Crystal & Symmetry & System & Functional & Remark & Result & observed \\
\hline
Ag3Sn5P6 & I-42m, No. 121 & - & DD-RSH-CAM with spin-orbit coupling & - & computed DD-RSH-CAM Eg(min. direct) − Eg(fundamental) 0.08 eV & - \\
CuAl3O6 & R-3, No. 148 & - & r2SCAN+U & - & formation energy per atom -2.65 eV/atom & - \\
K3Na3AlO4F & P63mc, No. 186 & - & DFT (r2SCAN) & - & computed E_gap 3.35 eV & - \\
Cs2Ga2Te3S & C2/c, No. 15 & - & hybrid DFT (HSE06) & - & computed minimum vertical gap between the valence and conduction bands 1.81 eV; bandgap calculated with spin–orbit coupling (SOC) 1.79 eV; crystal density 4.53 g/cm^3; energy relative to the most stable decomposition products 40 meV/atom & - \\
cubic pyrochlore Pb2Ta2O7 & - & (110) slab & r2SCAN+rVV10 & perhaps lowered by a distortion & surface formation energy 1.06 J/m² & - \\
Ni2Cu2Zn3Sn & I-42d & - & hybrid DFT (HSE06) & - & magnetic moment 0.00 μB/atom & - \\
Ti5Hg3B4CN & P3m1, No. 156 & - & DFT (PBEsol) & - & V/N 12.2 Å³ per atom & - \\
NaBiSe2 & Fd-3m, No. 227 & - & r2SCAN+rVV10 & - & crystal density 6.15 g/cm^3; energy relative to the most stable decomposition products -76 meV/atom; atomisation energy per atom 3.13 eV/atom & NaBiSe2 (NaCl type, disordered cations, Fm-3m): density 6.4 g/cm³ (powder, pycnometer) \\